DFT results

Task: estimate the ωB97M-V//ωB97X-D3(BJ) result for gaseous InHI (name: hydridoiodoindium) (remark: not checked against measurements; probably a little low, as the bonds to iodine come out too short).
Answer: vertical electron affinity 1.74 eV and vertical detachment energy of the anion 2.60 eV

Q: What does r2SCAN-D4//ωB97X-D3(BJ) give for gaseous MoI (name: molybdenum monoiodide) (remark: not checked against measurements; probably a little low, as the bonds to iodine come out too short)?
A: The vertical electron affinity is 1.25 eV and the vertical detachment energy of the anion is 1.53 eV.

Task: estimate the B2GP-PLYP-D3(BJ)//ωB97X-D3(BJ) result for gaseous SiH2 (name: silylene) (remark: not checked against measurements).
Answer: vertical electron affinity 1.00 eV and vertical detachment energy of the anion 1.02 eV

Task: estimate the ωB97M-V//ωB97X-D3(BJ) result for gaseous Si(SiH3)2 (name: bis(silyl)silicon) (remark: not checked against measurements).
Answer: vertical electron affinity 1.67 eV, adiabatic electron affinity 1.95 eV and vertical detachment energy of the anion 2.12 eV

Q: What does r2SCAN-D4//ωB97X-D3(BJ) give for gaseous ReS (name: rhenium monosulfide) (remark: not checked against measurements; includes a large, rough spin-orbit shift; a ground state's spin is unsure)?
A: The vertical electron affinity is 1.79 eV and the adiabatic electron affinity is 1.79 eV.

Task: estimate the PBE0-D3(BJ)//ωB97X-D3(BJ) result for gaseous RhI4 (name: rhodium tetraiodide) (remark: not checked against measurements; probably a little low, as the bonds to iodine come out too short).
Answer: vertical electron affinity 3.65 eV

Task: estimate the r2SCAN-D4//ωB97X-D3(BJ) result for gaseous Ni(N2) (name: (dinitrogen)nickel) (remark: not checked against measurements; the double hybrid and the other functionals disagree).
Answer: vertical electron affinity 0.94 eV and EA_ad (anion is a loosely bound fragment complex) 0.23 eV

Task: estimate the ωB97M-V//ωB97X-D3(BJ) result for gaseous NbOCl2 (name: dichlorooxoniobium) (remark: not checked against measurements; spin-contaminated).
Answer: vertical electron affinity 1.89 eV

Task: estimate the CCSD(T)//ωB97X-D3(BJ) result for gaseous CF2BrI (name: bromodifluoroiodomethane) (remark: not checked against measurements).
Answer: vertical electron affinity 0.35 eV, adiabatic electron affinity 1.47 eV and vertical detachment energy of the anion 2.58 eV

Q: What does r2SCAN-D4//ωB97X-D3(BJ) give for gaseous InHI2 (name: hydridodiiodoindium) (remark: not checked against measurements; probably a little low, as the bonds to iodine come out too short)?
A: The vertical electron affinity is 0.73 eV and the vertical detachment energy of the anion is 2.66 eV.

Task: estimate the CCSD(T)//ωB97X-D3(BJ) result for gaseous TaCl (name: tantalum monochloride) (remark: not checked against measurements; a ground state's spin is unsure).
Answer: vertical electron affinity 1.09 eV and adiabatic electron affinity 1.15 eV

Q: What does r2SCAN-D4//ωB97X-D3(BJ) give for gaseous MoOClI (name: chloroiodooxomolybdenum) (remark: not checked against measurements; probably a little low, as the bonds to iodine come out too short)?
A: The vertical electron affinity is 1.88 eV and the vertical detachment energy of the anion is 2.02 eV.

Q: What does ωB97M-V//ωB97X-D3(BJ) give for gaseous RuI (name: ruthenium monoiodide) (remark: not checked against measurements; probably a little low, as the bonds to iodine come out too short)?
A: The vertical electron affinity is 1.31 eV.

Q: What does r2SCAN-D4//ωB97X-D3(BJ) give for gaseous SiS (name: silicon monosulfide) (remark: not checked against measurements)?
A: The vertical electron affinity is 0.52 eV, the adiabatic electron affinity is 0.69 eV and the vertical detachment energy of the anion is 0.75 eV.

Task: estimate the B2GP-PLYP-D3(BJ)//ωB97X-D3(BJ) result for gaseous CoOF2 (name: difluorooxocobalt) (remark: not checked against measurements).
Answer: vertical electron affinity 2.64 eV, adiabatic electron affinity 3.59 eV and vertical detachment energy of the anion 5.24 eV

Q: What does ωB97M-V//ωB97X-D3(BJ) give for gaseous RuO3F (name: fluorotrioxoruthenium) (remark: not checked against measurements; unsure, as CCSD(T) disagrees)?
A: The vertical electron affinity is 3.23 eV and the adiabatic electron affinity is 3.70 eV.